Calculated properties

We ran PBEsol ΔSCF on r2SCAN geometries on a Cd–O defect pair (CdGa–OP) in GaP (charge -2, atom: O with 2 Ga at 1.87 Å and 1 Cd at 2.32 Å, part of the defect) (remark: such values missed their lab check; one k-point can split like atoms by about 0.3 eV) and found that its O 1s BE shift referenced to the oxygen-on-phosphorus defect with charge +1 is -1.94 eV. We ran HSE06 on an added Al atom (bonded to 6 O at 1.84 to 2.23 Å; 6.5 Å into the amorphous In3GaZn2O8 from the interface) at Al on In's site with added H (charge +1; 6.9 Å into the amorphous In3GaZn2O8 from the interface) in a stack of amorphous In3GaZn2O8 with an amorphous Al2O3 overlayer (remark: one small model of the interface) and found that its IAO atomic charge of aluminum in the electronic ground state is 1.17 e. When ScPtGa (No. 62) is calculated with PBEsol + Boltzmann transport (remark: the same calculation in r2SCAN missed its lab check), the a-axis phonon-limited resistivity at 373 K is 29.5 μΩ-cm, the ρb(373 K), phonon-limited is 34.6 μΩ-cm, the electron-phonon resistivity at 373 K along [001] is 55.2 μΩ-cm and the direction-averaged phonon-limited resistivity at 373 K is 37.1 μΩ-cm. We ran r2SCAN on Mg on Si's site next to P on Si's site in alpha-quartz SiO2 (P3221) (net spin 1 μB at charge -2 and 0 μB at charge -3) (remark: one charge is never the lowest (negative U); the pair isn't bound at some charges; an unsure charge correction; one vibration describes it poorly; such barriers missed their lab check, and real ones can be far lower) and found that its height of the crossing point above the initial-state minimum in the configuration coordinate diagram, electron capture at q = -2 is 0.71 eV, its electron capture barrier from Marcus theory (initial charge state -2) is 0.32 eV and its Eb (Marcus), hole capture, q = -3 is 0.96 eV. When a Fe atom occupying an Al lattice site (FeAl) in rhombohedral LaAlO3 (N↑ − N↓ equivalent to 4 μB at q = +1 and 5 μB at q = 0) is calculated with HISS (remark: the carrier changes its orbital on the way; such barriers missed their lab check, and real ones can be far lower), the height of the crossing point above the initial-state minimum in the configuration coordinate diagram, electron capture at q = +1 is 1.74 eV and the Eb (Marcus), hole capture, q = 0 is 0.01 eV. When the reaction AlCl3* → AlCl2* + Cl* on Al-terminated γ-TiAl(110) precovered with 3.7 CH3CH(CH3)O per nm² (simulation cell of 1.37 nm² in the surface plane) is calculated with harmonic transition-state theory on optB88-vdW//rev-vdW-DF2 (remark: the same calculation in rev-vdW-DF2 missed its lab check on clean surfaces' barriers; the layer rearranges into a higher form than its reference, and a lower one may exist; an adsorbed state may be short-lived; the search may have missed a lower arrangement of the layer; no saddle, as the path falls straight to the products; may be too fast, as any rise to the separated fragments isn't counted), the log10 k_fwd (s⁻¹) at 200 °C is 11.8, the log10 k_fwd (s⁻¹) at 300 °C is 11.9 and the log10 k_fwd (s⁻¹) at 400 °C is 12.0. We ran HSE06 on a Ga–Mn defect pair (Ga_Si–Mn_i) in Si (charge +1, spin 5/2, about C3v symmetry, nucleus: Mn with 1 Ga at 2.47 Å and 9 Si at 2.52 to 2.82 Å, part of the defect and with the most spin) (remark: transition-metal guests' couplings missed their lab check; the orbital term is left out, and may be large) and found that its smallest-magnitude principal value of the ⁵⁵Mn hyperfine tensor is -89.2 MHz, its ⁵⁵Mn principal HFCC Aii (intermediate in magnitude) is -89.2 MHz, its ⁵⁵Mn principal hyperfine coupling constant (largest in magnitude) is -91.5 MHz and its core contribution to the isotropic hyperfine coupling A_iso(⁵⁵Mn) is -207 MHz. When TaN (111) (No. 225) (17.8 Å slab, relaxed (1×1) cell, cleaved between planes 1.27 Å apart, Ta- and N-terminated faces, N atom 2.33 Å below the topmost atom of the N-terminated face) is calculated with r2SCAN (remark: in r2SCAN the structure is unstable, or nearly so, even before it's strained; may depend on the slab's thickness; the slab may have begun to change phase, so it may depend on the thickness; the clean faces are a reconstruction, which may need heat to form; the slab has begun to turn into another phase), the outward displacement from the ideal bulk position is 0.25 angstrom, the magnitude of the lateral shift from the unrelaxed bulk position is 1.78 angstrom, the Bader charge is -1.68 e and the closest N-Ta contact is 2.241 angstrom. When a C atom (in C2H5Zn; bonded to 2 H, C and Zn) of the adsorbed product of the step ZnEt2 → ZnEt* + Et* on clean (110) surface of copper (adsorbed at a surface density of 0.93 × 10¹⁴ per cm²) is calculated with r2SCAN ΔSCF on r2SCAN+rVV10 geometries (remark: not checked against measurements; the product may have lower forms), the core-level C 1s binding-energy shift (relative to C bonded to 2 H, C and Zn in gaseous ZnEt2, after adding the adsorbate-free surface's work function) is -2.02 eV, the initial-state part of the C 1s shift (relative to C bonded to 2 H, C and Zn in gaseous ZnEt2, after adding the adsorbate-free surface's work function) is 0.37 eV and the final-state (screening) part of the C 1s shift (relative to C bonded to 2 H, C and Zn in gaseous ZnEt2, after adding the adsorbate-free surface's work function) is -2.39 eV. We ran PBEsol on Ru substitution for Ni at the coincidence-lattice interface between NiAl(110) and O-terminated α-quartz SiO2(0001) (area per solute 1.74 nm², supercell with 15:8 surface cells, rotation angle 30°, in-plane strains in SiO2 of 2.9% and 0.8%) (remark: not checked against measurements; an idealized interface, with no sites tried inside the SiO2; the partner has distorted) and found that its impurity segregation energy at the most favourable site with respect to a substitutional lattice site in bulk NiAl (negative = exothermic) is -0.13 eV. When gaseous Mo(NtBu)(NMe2)2 (name: (tert-butylimido)bis(dimethylamido)molybdenum) is calculated with G0W0@ωB97X-D3(BJ)//ωB97X-D3(BJ) (remark: not checked against measurements; a ground state's spin is unsure), the binding energy of occupied level 19, counted from the highest, with levels of like energy grouped is 17.4 eV, the binding energy of occupied level 20, counted from the highest, with levels of like energy grouped is 20.0 eV, the binding energy of occupied level 21, counted from the highest, with levels of like energy grouped is 22.2 eV, the binding energy of occupied level 22, counted from the highest, with levels of like energy grouped is 22.7 eV, the binding energy of occupied level 23, counted from the highest, with levels of like energy grouped is 22.8 eV and the binding energy of occupied level 24, counted from the highest, with levels of like energy grouped is 26.4 eV. We ran RPBE//rev-vdW-DF2 on the reaction Ru(EtCp)(dmpd)* → Ru(EtCp)* + dmpd* on Ru(0001) precovered with 7.5 CO per nm² (1.59 nm² cell, dmpd: 2,4-dimethylpentadienyl) (remark: the barrier may be too high, as the path starts above the reactants' lowest state; DFT didn't follow the whole path; the clean surface's value is doubtful) and found that its transition-state destabilisation relative to the clean surface, both energies referenced to the gas (positive = less stable) is 2.56 eV.